First-principles data

[one-shot HSE06 on r²SCAN+rVV10 orbitals and geometries] isolated slab with 8 metal-atom layers built from bulk non-polar Pbcn HfO₂ in the (101) orientation, indexed on a 4.9 × 5.7 × 5.2 Å cell, with 3 H2O taken up on each face per 41 Å² cell (remark: the same calculation in r2SCAN+rVV10 missed its lab check): surface energy (mean of both faces, relative to the crystal and free H2O at 0 K) = 0.0 J/m², energy change from the bare film (per H2O taken up, negative if favorable) = -1.429 eV
[r²SCAN on r²SCAN+rVV10 geometries] free-standing (100) slab of antipolar orthorhombic (Pbca) ZrO₂ with 6 cation layers, indexed on a 10.1 × 5.3 × 5.1 Å cell, 1×2 cell, bare (remark: not checked against measurements): surface energy (mean of both faces) = 1.9 J/m², energy relative to the bulk monoclinic (P21/c) phase = 562.6 meV per cation, energy of the crystal that it was cut from relative to the bulk monoclinic (P21/c) phase = 39.8 meV per cation, magnitude of the difference between its faces' vacuum levels = 0.00 eV
[one-shot HSE06 on r²SCAN+rVV10 orbitals and geometries] freestanding (1̄11)-oriented monoclinic Hf₀.₅Zr₀.₅O₂ (P21/c) thin film with a thickness of 3 cation layers, Hf and Zr in alternate planes, with 4 × (O replaced by 2 F) on each face per 44 Å² cell (remark: not checked against measurements): surface energy (mean of both faces, relative to the crystal and free HF and H2O at 0 K) = -1.0 J/m², energy relative to the bulk monoclinic (P21/c) phase and free HF and H2O at 0 K = -455.4 meV per cation, energy change from the bare film (per O replaced by 2 F, taking up HF and giving off H2O, negative if favorable) = -1.428 eV, change in ionisation energy from the bare film (from the bulk band edge, mean of both faces) = 2.56 eV